Computed values

Within r²SCAN, RuCoLaP2 [I-4m2] is found to have a bare conduction-electron plasma energy E_p of 3.80 eV, a smallest principal value of unscreened ħω_p of 3.65 eV, a lowest plasmon energy ħω_pl of 8.25 eV, a solar absorptivity of the opaque material of 47 %, a visible light transmission (VLT) through a 10 nm film of 24 % and a hyperbolic bandwidth of 0.00 eV.
Within r²SCAN, CuRh2Sc4 [R-3m] is found to have a bare conduction-electron plasma energy E_p of 4.05 eV, a smallest principal value of unscreened ħω_p of 3.87 eV, a lowest plasmon energy ħω_pl of 12.25 eV, a plasmonic FOM (−Re ε/Im ε) at 633 nm of 0.33, a solar absorptivity of the opaque material of 46 % and a visible light transmission (VLT) through a 10 nm film of 37 %.
Ag2Pt3 [P-3m1] was studied in r²SCAN, where its bare conduction-electron plasma energy E_p equals 6.88 eV, its smallest principal value of unscreened ħω_p equals 4.33 eV, its plasmonic FOM (−Re ε/Im ε) at 633 nm equals 0.81, its solar absorptivity of the opaque material equals 28 %, its visible light transmission (VLT) through a 10 nm film equals 29 % and its hyperbolic bandwidth equals 0.00 eV.
Sr3Pt8Ge [R3m] was studied in r²SCAN, where its bare conduction-electron plasma energy E_p equals 3.37 eV, its smallest principal value of unscreened ħω_p equals 3.26 eV, its solar absorptivity of the opaque material equals 43 %, its visible light transmission (VLT) through a 10 nm film equals 23 %, its hyperbolic bandwidth equals 0.00 eV and its average interband ε₂ between 800 and 2500 nm equals 31.